DFT results

Compound	Space group	Theory	Result
ordered Sn0.25Ge0.75S	Pm, #6	r2SCAN+rVV10	mean on-site interatomic force constant (IFC) for Sn 91 N/m; mean on-site interatomic force constant (IFC) for Ge 98 N/m; mean on-site interatomic force constant (IFC) for S 102 N/m
Ba2NiN2	I4/mmm	DFT-r2SCAN	mean on-site interatomic force constant (IFC) for Ba 76 N/m; mean on-site interatomic force constant (IFC) for Ni 267 N/m; mean on-site interatomic force constant (IFC) for N 155 N/m
Y2GeO5	Pnma	DFT-r2SCAN	mean on-site interatomic force constant (IFC) for Y 228 N/m; mean on-site interatomic force constant (IFC) for Ge 494 N/m; mean on-site interatomic force constant (IFC) for O 216 N/m
trirutile-type F6Li2Ti	-	DFT-r2SCAN	mean on-site interatomic force constant (IFC) for Li 48 N/m; mean on-site interatomic force constant (IFC) for Ti 507 N/m; mean on-site interatomic force constant (IFC) for F 133 N/m